DFT results

formula	symmetry	system	method	average outward displacement of the defect's nearest neighbors [angstrom]	maximum change in position of a host atom [angstrom]
La5Si3O	Fmmm	neutral vacancy on the lanthanum sublattice (17-fold site), 36-atom cell	r2SCAN	0.323	0.656